According to LAK on r²SCAN geometries, an O atom (bonded to 1 In, 2 Ga and 1 Zn at 1.87 to 2.22 Å) in a-InGaZnO$_{4}$ (low density, 5.53 g/cc) (melt-quench model no. 1, without defects) (remark: such values missed their lab check; a learned potential made the glass) has a quadrupole coupling C_Q of ¹⁷O of -2.54 MHz.